r2SCAN+rVV10 gives Cs₂TiSe₂S [P1̄] a formation energy of -1.5 eV atom⁻¹.
r²SCAN predicts that FeNi₂ZnC [P4/mmm] has a per-atom electron population of the occupied C(2p) states of 3.6 and an occupied C 2p band centre relative to EF of -5.66 eV.
r2SCAN+SOC predicts that KAgBiCl5 [C2/c] has a hole-band spin splitting of 0.00 meV, a valence-band spin-splitting coefficient α of 0.00 eV Å, a SOC-induced conduction-band spin splitting of 0.00 meV and a linear spin-splitting coefficient of the conduction band of 0.00 eV Å.
r2SCAN+rVV10 predicts that BaHgSnS₄ [Pnn2] has an average Bader charge of Ba of 1.54 e, an average Bader charge of Hg of 0.58 e, an average Bader charge of Sn of 1.59 e and an average Bader charge of S of -0.93 e.
r²SCAN gives FrGa(SeO4)2 [C2/m] an average electron effective mass of 0.54 m₀.
r²SCAN predicts that SrInNbO₅ [C2/c] has a NN Nb–O separation of 1.97 Å, a NN In–O separation of 2.03 Å and a NN Sr–O separation of 2.61 Å.
r²SCAN gives MnPd₂Ag [I4/mmm] a hyperbolic spectral bandwidth Δ(ħω) of 0.00 eV and a mean interband ε″ (800–2500 nm) of 21.
r²SCAN gives Ca₂Pd₃AuAl₄ [P4̄m2] a modulus of elasticity in shear of 19.7 GPa, a Young's modulus of elasticity of 55.1 GPa, a Poisson's coefficient ν of 0.40, a crystallographic density Dx of 6.07 g cm⁻³, a bulk modulus under hydrostatic loading of 91.9 GPa and a universal elastic anisotropy index of 1.5.
HSE predicts that InMoF₆ [C2/m] has a calculated band gap Eg of 3.3 eV.
r2SCAN+rVV10 predicts that C₂₀H₂₀Cl₄I₂N₄ [P1̄] has a cell volume per atom of 11 A^3/atom.
r²SCAN gives Ni2B [C2/m] an interband imaginary permittivity ε″ at 3 eV of 11 and an interband imaginary permittivity ε″ at 5 eV of 8.2.
HSE gives C₁₀H₁₄MnO₁₂ [C2/c] a calculated smallest valence-to-conduction band separation at the same k-point of 3.85 eV.
r²SCAN gives La₅In₂Ge [Pbam] a per-atom electron population of the occupied In(5p) states of 2.2, an occupied In 5p band centre relative to EF of -1.15 eV, a per-atom electron population of the occupied Ge(4s) states of 1.3, an occupied Ge 4s band centre relative to EF of -8.05 eV, a per-atom electron population of the occupied Ge(4p) states of 2.8 and an occupied Ge 4p band centre relative to EF of -1.97 eV.
r²SCAN predicts that La₂AuSi₂ [C2/m] has a Si–Si nearest-neighbor distance of 2.36 Å, a NN Au–Si separation of 2.51 Å, a NN La–Si separation of 3.13 Å and a NN La–Au separation of 3.21 Å.
r2SCAN+U gives NaUO₂Br₂ [Amm2] an average electron effective mass of 9.10 m₀.
r2SCAN+rVV10 predicts that K2CeErSe4 [P2/m] has an effective mass of conduction electrons along a direction inclined 16° to the reciprocal lattice vector a* of 1.6 m₀, an electron effective mass along [010] of 1.6 m₀ and an electron effective mass at 16° from the c axis of 2.1 m₀.
r²SCAN predicts that CaAl2P2 [P63/mmc] has a bulk modulus B0 of 73 GPa.
r²SCAN gives Tl2BiU3O12 [R-3m] an E_hull of 94 meV atom⁻¹, an atomisation energy per atom of 5.62 eV atom⁻¹, a crystallographic density Dx of 7.04 g cm⁻³ and a formation energy with SOC of -2.454 eV atom⁻¹.
r²SCAN predicts that Hf₂Cu₂Ga₃ [Cmcm] has a Hf 5d PDOS at EF (states/eV/Hf atom) of 0.40, a Cu 3d PDOS at EF (states/eV/Cu atom) of 0.084, a Ga 4s PDOS at EF (states/eV/Ga atom) of 0.015 and a Ga 4p PDOS at EF (states/eV/Ga atom) of 0.15.
r2SCAN shifted to the HSE06 gap gives KBiHgF₆ [P3̄1c] an index of refraction at 589 nm for light polarized perpendicular to the c-axis of 1.64 and a refractive index along the c axis at 589 nm of 1.56.
r²SCAN gives Ru-99 Mossbauer data on Y₃MgRuIr₂Zn₂ [Amm2] a Ru Mössbauer shift δ (w.r.t. Ru metal) of -0.21 mm/s, an eQV_zz(Ru) of -0.32 mm/s, a main component Vzz of the EFG tensor at Ru of -4.17 ×10²¹ V/m² and an EFG asymmetry parameter η at the Ru site of 0.42.
r2SCAN+U+rVV10 gives RbMoBr₃Cl₃ [Cm] a net magnetic moment μ of 0.1 μ_B/atom.
r2SCAN+U gives K₃NiF₆ (tripotassium hexafluoronickelate) [I4/m] a c-axis hole effective mass of 1.6 m₀.
r²SCAN gives YPdCuSn₂ [I4̄m2] a per-atom electron population of the occupied Y(4d) states of 2.0, an occupied Y 4d band centre relative to EF of -2.07 eV, a per-atom electron population of the occupied Pd(4d) states of 9.4, an occupied Pd 4d band centre relative to EF of -3.39 eV, a per-atom electron population of the occupied Cu(3d) states of 9.8 and an occupied Cu 3d band centre relative to EF of -3.17 eV.